Computed values

the Ni3Si (111) surface (Pm-3m, no. 221) was studied in RPBE (remark: on (111), next to Ni), where its dissociative adsorption barrier of gas-phase H2O (RPBE) equals 0.75 eV, its H2O dissociation TS energy (RPBE) equals 0.747 eV and its RPBE energy of H2O fragments coadsorbed on neighboring sites equals 0.18 eV.

the Na3Sn4S8 (001) surface (C2/m, no. 12) was studied in RPBE (remark: on the Na3SnS3 side of (001), O next to Sn, H to S), where its dissociative adsorption barrier of gas-phase H2O (RPBE) equals 0.29 eV, its dissociation barrier of adsorbed H2O (RPBE) equals 0.67 eV, its H2O dissociation TS energy (RPBE) equals 0.29 eV and its RPBE energy of H2O fragments coadsorbed on neighboring sites equals -0.12 eV.

the rocksalt ZrC (100) surface was studied in RPBE (remark: on (100), O next to Zr, H to C and Zr), where its dissociative adsorption barrier of gas-phase H2O (RPBE) equals 0.01 eV, its dissociation barrier of adsorbed H2O (RPBE) equals 0.35 eV and its H2O dissociation TS energy (RPBE) equals 0.01 eV.

The (100) surface of Ba4Bi3 (I-43d) was studied in RPBE (remark: on (100), with the saddle 0.26 eV below the gas), where its dissociative adsorption barrier of gas-phase H2O (RPBE) equals 0.00 eV.

the Ti3GeN2 (10-10) surface (P63/mmc, no. 194) was studied in RPBE (remark: on (10−10), O next to Ti, H to Ge and Ti), where its dissociative adsorption barrier of gas-phase H2O (RPBE) equals 0.23 eV, its dissociation barrier of adsorbed H2O (RPBE) equals 0.67 eV and its H2O dissociation TS energy (RPBE) equals 0.23 eV.

the Nd5Te7 (001) surface (C2/m, no. 12) was studied in RPBE (remark: on the first side of (001), O next to Nd, H to Te), where its dissociative adsorption barrier of gas-phase H2O (RPBE) equals 0.22 eV, its dissociation barrier of adsorbed H2O (RPBE) equals 0.98 eV and its H2O dissociation TS energy (RPBE) equals 0.224 eV.

The (01-18) surface of ZrNb3C4 (R-3m) was studied in RPBE (remark: on (01−18), O next to Zr, H to C and Zr), where its dissociative adsorption barrier of gas-phase H2O (RPBE) equals 0.00 eV, its dissociation barrier of adsorbed H2O (RPBE) equals 0.37 eV and its H2O dissociation TS energy (RPBE) equals 0.00 eV.

the L12 LaSn3 (111) surface was studied in RPBE (remark: on (111), O next to La, H to La and Sn), where its dissociative adsorption barrier of gas-phase H2O (RPBE) equals 0.51 eV, its dissociation barrier of adsorbed H2O (RPBE) equals 0.93 eV and its H2O dissociation TS energy (RPBE) equals 0.514 eV.